First-principles data

rhombohedral LaAlO3, aluminum monovacancy, total magnetic moment 2 μB for q = +1 and 1 μB for q = 0, metastable configuration at q = 0 by hybrid DFT (HSE06) (remark: the same atoms are lower as another defect) → trap level E_t − E_v (1+/0) 0.75 eV, trap depth E_c − E_t (1+/0) 4.72 eV
ZrSiO4 [I41/amd], selenium substituting for oxygen by hybrid DFT (HSE06) (remark: the host's gap may be too narrow) → trap level E_t − E_v (2+/0) 2.14 eV, trap depth E_c − E_t (2+/0) 4.32 eV